Simulation summary

When perovskite-type BaTiO3 in which scandium replaces 1 of the titanium atoms and fluorine replaces 1 of the oxygen atoms in 8 formula units (most stable configuration found, fully relaxed, monoclinic Cm, pseudocubic a ≤ b ≤ c) is calculated with PBEsol on r²SCAN+rVV10 geometries (remark: not checked against measurements), the mean Born effective charge of Sc along a is 5.42 e, the mean Born effective charge of Sc along b is 5.42 e, the mean Born effective charge of Sc along c is 4.04 e, the mean Born effective charge of O along a is -3.01 e, the mean Born effective charge of O along b is -3.01 e and the mean Born effective charge of O along c is -2.74 e.
We ran r²SCAN on an O atom (bonded to 4 In; 2.75 Å from the defect) at an O vacancy holding two H (charge 0; as two H on metals; the missing O was bonded to 2 In and 1 Zn; nearest metals Zn at 1.9 Å, In at 2.2 Å, In at 2.4 Å, Zn at 3.2 Å and In at 3.4 Å) in amorphous In-Zn oxide (In:Zn = 5:1) (remark: not checked against measurements; a learned potential made the glass; the structure isn't a minimum in HSE06; with the core hole its sign may differ) and found that its initial-state O 1s binding-energy shift (relative to its element's mean in the defect-free film) is 0.21 eV and its initial-state O 1s binding-energy shift (relative to the same atom without the defect) is 0.15 eV.
When the reaction 1/2 [RuCl2(CO)3]2(g) + Zn(C2H5)2(g) → Ru(s) + ZnCl2(g) + C2H4(g) + C2H6(g) + 3 CO(g) is calculated with ωB97M(2) with measured sublimation enthalpies (remark: the same calculation in ωB97M-V missed its lab check), the reaction enthalpy at 298 K is 0.95 eV.
We ran HISS on V_Si near the SiO2/Si0.75Ge0.25(110) interface (Si0.75Ge0.25 pseudomorphic to Si) (0.8 Å inside Si0.75Ge0.25 measured from interface 2, 1 O + 3 Si first neighbours, Fermi energy at the top of the Si0.75Ge0.25 valence band, μ_Si referenced to Si) (remark: one site in one model; includes a wider rearrangement of the stack; not converged with the cell's size; not checked against measurements) and found that its formation energy (charge 0) is 2.66 eV.
We ran r²SCAN on iron on the scandium site (FeSc) in AlSc (Pm-3m) and found that its Bader charge of Fe is -1.18 e, its magnetic moment of Fe is 2.45 μB, its relaxation volume is -9.3 Å³ and its shortest Fe-Al distance is 2.60 Å.
We ran harmonic transition-state theory on r²SCAN+rVV10//rev-vdW-DF2 on the reaction SiN(C(CH3)(NCH3))(CH3)* → Me-amd* + Si* on Co/Si-terminated CoSi2(110) (Me-amd: N,N'-dimethylacetamidinate) (remark: the same calculation in rev-vdW-DF2 missed its lab check on barriers) and found that its log10 of the forward rate constant in s⁻¹ (200 °C) is 3.4, its log10 of the forward rate constant in s⁻¹ (300 °C) is 4.9, its log10 of the forward rate constant in s⁻¹ (400 °C) is 5.9 and its log10 of the backward rate constant in s⁻¹ (300 °C, per site at unit coverages) is 7.0.
When gaseous SiCpCl (name: chloro(cyclopentadienyl)silicon) is calculated with G0W0@ωB97X-D3(BJ)//ωB97X-D3(BJ), the binding energy of occupied level 1 (counted from the highest, with levels of like energy grouped) is 9.1 eV, the binding energy of occupied level 2 (counted from the highest, with levels of like energy grouped) is 9.5 eV, the binding energy of occupied level 3 (counted from the highest, with levels of like energy grouped) is 11.7 eV, the binding energy of occupied level 4 (counted from the highest, with levels of like energy grouped) is 13.5 eV, the binding energy of occupied level 5 (counted from the highest, with levels of like energy grouped) is 13.7 eV and the binding energy of occupied level 6 (counted from the highest, with levels of like energy grouped) is 14.2 eV.
When an In atom (bonded to 6 O at 2.12 to 2.19 Å) in amorphous In-Ga-O with In:Ga = 3:1 (undefected host, quenched structure no. 6) is calculated with LAK on r²SCAN geometries (remark: such values missed their lab check, which had only other elements; a learned potential made the glass), the quadrupole coupling C_Q of ¹¹⁵In is 98 MHz.